Computed values

tetragonal ordered Hf$_{0.75}$Zr$_{0.25}$O$_2$ (I$\bar{4}$2m), neutral O vacancy (next to 2 Hf), relative to the pure elements, supercell of 24 atoms | MACE-MPA-0 (machine-learned potential) | ΔE$_f$: 5.8 eV
GeSi3O8 (Pmmm), neutral Si vacancy (site 3 of 3), 36-atom cell, from the pure elements | MACE-MPA-0 (machine-learned potential) | ΔE$_f$: 13.2 eV